First-principles data

HSE06 gives the (112) facet of NiSeO4 (Cmcm) (outermost layer O, subsurface O, from the bulk band edges) an ionization potential of 9.25 eV.
r2SCAN gives an isolated Ga solute atom in body-centered cubic Ta (remark: it replaces Ta) a heat of solution from its element of -0.33 eV, a heat of solution at saturation of 0.59 eV, a change of volume of -2.9 Å³ per solute atom and a strongest binding with a neighbouring vacancy of 0.50 eV.
r2SCAN with HSE06 band edges predicts that Mg vacancy in MgBeSi2P4 (I-4) (in the growth that favours it most) (remark: further charges may be stable) has a formation energy with Fermi level in mid gap of 2.26 eV.
r2SCAN gives the (010) surface of Nb2BN (Cmcm) (ending in N over Nb) a work function of 2.85 eV.
r2SCAN with HSE06 band edges gives Al on Mg's site in Na4MgTeO6 (C2) (in the growth that favours it most) (remark: further charges may be stable) a formation energy with Fermi level at valence band top (charge +1) of -2.15 eV and a formation energy with Fermi level at valence band top (charge -1) of 6.15 eV.
HSE06 predicts that the (N_{i}–Ti_{Si}) defect complex in 4H-SiC (remark: Ti_Si–N_i can rearrange into a lower defect; another spin is within 0.1 eV) has a net spin moment (charge +1) of 0 μB.
HSE06 gives Y on Zr's site in monoclinic ZrO2 (P21/c) a transition level above valence band (0/-1) of 0.48 eV and a transition level below conduction band (0/-1) of 4.73 eV.
HSE06 predicts that C_{O} in Bi2Si3O9 (P6_3/m) (Wyckoff site 12i, x = 0.08, y = 0.66, z = 0.61) has a transition level above valence band (+1/-1) of 2.50 eV, a transition level below conduction band (+1/-1) of 2.58 eV, a transition level above valence band (-1/-2) of 3.54 eV and a transition level below conduction band (-1/-2) of 1.54 eV.